Simulation summary

At the PBEsol on HSE06 geometries level, a C substitutional on O (CO) in low quartz (SiO2) (charge -1, spin 1/2, about C1 symmetry, nucleus: O with 2 Si at 1.59 to 1.64 Å, 2.81 Å from the atom with the most spin) shows an isotropic hyperfine interaction with the oxygen-17 nucleus of -6.20 MHz, an A_dip(¹⁷O) (A∥ = A_iso + 2A_dip) of -1.32 MHz, an eQV_zz/h at the ¹⁷O nucleus of -4.94 MHz and a net spin within the atom's Voronoi cell of 0.008 electrons.
At the PBEsol on HSE06 geometries level, a Mo substitutional on Hf (MoHf) in monoclinic HfO2 in P2_1/c (charge -2, spin 1, about C1 symmetry, nucleus: O with 2 Hf at 1.98 to 2.07 Å and 1 Mo at 2.17 Å, 2.17 Å from the atom with the most spin) (remark: this charge is never the stable one) shows an isotropic hyperfine interaction with the oxygen-17 nucleus of 2.72 MHz, an A_dip(¹⁷O) (A∥ = A_iso + 2A_dip) of -1.25 MHz, an eQV_zz/h at the ¹⁷O nucleus of -1.90 MHz and a net spin within the atom's Voronoi cell of 0.033 electrons.
According to r2SCAN on HSE06 geometries, the vacancy-Cl pair (VAl–ClO) in alpha-Al2O3 in R-3c (charge +1, spin 1/2, about C1 symmetry, nucleus: O with 3 Al at 1.78 to 1.87 Å, 4.3 Å from the atom with the most spin) (remark: the ground state is unsure; in a test radical the isotropic part was over 25% off the all-electron value) has an isotropic hyperfine interaction with the oxygen-17 nucleus of -10.2 MHz and an A_dip(¹⁷O) (A∥ = A_iso + 2A_dip) of -8.75 MHz.